First-principles data

## triclinic RuSi4P4 (#1)
r2SCAN+SOC results
VB spin splitting: 0.00 meV
valence-band spin-splitting strength α_v: 0.06 eV Å
spin splitting of the conduction band: 12 meV

## parahopeite (Zn3(PO4)2·4H2O)
r2SCAN+SOC results
VB spin splitting: 0.00 meV
valence-band spin-splitting strength α_v: 0.00 eV Å
spin splitting of the conduction band: 0.00 meV
CB spin-splitting coefficient α: 0.00 eV Å

## C16H38Br2N2O2 (P-1)
r2SCAN+SOC results
VB spin splitting: 0.00 meV
valence-band spin-splitting strength α_v: 0.00 eV Å
spin splitting of the conduction band: 0.00 meV
CB spin-splitting coefficient α: 0.00 eV Å

## monoclinic AlPbCl5 (#15)
r2SCAN+SOC results
VB spin splitting: 0.00 meV
valence-band spin-splitting strength α_v: 0.00 eV Å
spin splitting of the conduction band: 0.00 meV
CB spin-splitting coefficient α: 0.00 eV Å